Calculated properties

Mo (Im-3m, cubic), complex of an interstitial C atom and a substitutional Cl_Mo defect, 108-site supercell, 2.39 Å apart, sharing no host neighbours, C beside 5 Mo by RPBE on rescaled r2SCAN geometries (remark: not checked against measurements; the interaction reaches far, so further shells and periodic images may matter) -> binding energy (positive if they attract) 0.708 eV